| Crystal | Symmetry | Case | Method | Shortest F–P bond length, q = +1 [Å] | Shortest F–In bond length, q = -1 [Å] |
|---|---|---|---|---|---|
| In4AsP3 | P-43m, no. 215 | interstitial fluorine atom, chemically ordered alloy | DD-RSH-CAM | 1.65 | 2.37 |